Computed values

Crystal & Case & Theory & Remark & C_Q(¹⁷O) [MHz] \\
\hline
amorphous phase of InGaZnO$_{4}$ (270 K/ps quench) & O atom (bonded to 2 In, 1 Ga and 1 Zn; 2.62 Å from the defect) at an O vacancy holding one H (charge -1; as H on metal; the missing O was bonded to 2 In and 1 Zn; nearest metals In at 1.9 Å, In at 2.0 Å, In at 2.6 Å, Ga at 3.2 Å and Ga at 3.3 Å) & LAK on r2SCAN geometries & such values missed their lab check; a learned potential made the glass; metals trap two of the electrons, and in HSE06 such forms are almost never as stable as charge +1; includes a lasting rearrangement of the glass & 2.76 \\